crystal & symmetry & theory & Debye temperature from elastic constants [K] \\
\hline
RhAuGeSe$_4$ & Imma, orthorhombic & MACE-MPA-0 (machine-learned potential) & 192.6 \\
CrMo$_4$W$_4$ & Fmmm, orthorhombic & PBEsol & 419.3 \\
Ni2CoRu3Si4 & P2/m & MACE-MPA-0 (machine-learned potential) & 444.3 \\
HgMgS$_2$ & Pmn2$_1$, orthorhombic & PET-OMAD-S (machine-learned potential) & 208.1 \\